body-centered tetragonal In (001)/cubic VN (100) interface, fit 2; r2SCAN+rVV10; interfacial work of separation 0.879 J/m^2; shortest nearest-neighbor distance across the interface 2.37 angstrom; junction contact potential 0.261 eV
bcc Nb (111)/hexagonal Nb5N6 (0001) interface, fit 2; r2SCAN+rVV10; interfacial work of separation 3.71 J/m^2; shortest nearest-neighbor distance across the interface 2.10 angstrom; junction contact potential 0.148 eV
rhombohedral AlF3 (10-14)/tetragonal CdSnP2 (110) interface; r2SCAN+rVV10; interfacial work of separation 0.671 J/m^2; shortest nearest-neighbor distance across the interface 2.21 angstrom; interface dipole Δ 2.00 eV
hexagonal Ru (0001)/PbFCl-type BaHBr (001) interface; r2SCAN+rVV10 (remark: this method failed a lab check: work of separation); interfacial work of separation 0.703 J/m^2
rock-salt PaN (111)/hexagonal TaB2 (0001) interface; r2SCAN+rVV10; interfacial work of separation 4.74 J/m^2; shortest nearest-neighbor distance across the interface 2.45 angstrom; junction contact potential -3.01 eV
tetragonal HfSiS (001)/cubic Ge (100) interface; r2SCAN+rVV10 (remark: this method failed a lab check: work of separation); interfacial work of separation 0.714 J/m^2
interface between Ni (111) and BaF2 (111); r2SCAN+rVV10 (remark: this method failed a lab check: a work of adhesion's change between two substrates); interfacial work of separation 0.580 J/m^2; metal–substrate work of adhesion Wa (not exceeding 2σ_metal) 0.585 J/m^2; equilibrium contact angle 140 deg
cubic HfW2 (100)/c-BN (110) interface; r2SCAN+rVV10 (remark: this method failed a lab check: work of separation); interfacial work of separation 2.64 J/m^2
orthorhombic Sr2Ta2O7 (010)/cubic AlAs (110) interface; r2SCAN+rVV10; interfacial work of separation 1.17 J/m^2; shortest nearest-neighbor distance across the interface 1.89 angstrom; interface dipole Δ -2.10 eV
cubic InP (100)/tetragonal InPS4 (100) interface; r2SCAN+rVV10; interfacial work of separation 1.06 J/m^2; shortest nearest-neighbor distance across the interface 2.12 angstrom; interface dipole Δ 0.392 eV
orthorhombic Bi2O2S (021)/InSe (0001) [P63/mmc] interface; r2SCAN+rVV10; interfacial work of separation 0.251 J/m^2; shortest nearest-neighbor distance across the interface 3.40 angstrom; interface dipole Δ 0.102 eV
tetragonal WO3 (001)/antiperovskite Sr3BiN (100) interface; r2SCAN+rVV10; interfacial work of separation 2.03 J/m^2; shortest nearest-neighbor distance across the interface 2.10 angstrom; interface dipole Δ 4.85 eV